First-principles data

Calculations on AgAu7 in Fm-3m with RPBE yield a density of states within about 0.4 eV of the Fermi level of 0.290 states/eV per atom. Calculations on L10 MnGa in P4/mmm with PBE yield a density of states within about 0.2 eV of the Fermi level of 0.479 states/eV per atom, a mean Fermi velocity of 5.101 10⁵ m/s, a spin polarisation near the Fermi level of -29.29 % and a largest spin moment on one atom of 2.497 μB. With PET-MAD-S 1.6 (machine-learned potential), we obtain for Al2AsP in P-4m2 an energy of mixing from AlAs and AlP in the F-43m structure of 7.515 meV/atom. Calculations on WTiO4 in I-4m2 with PBE yield a volume of 11.2 Å³/atom.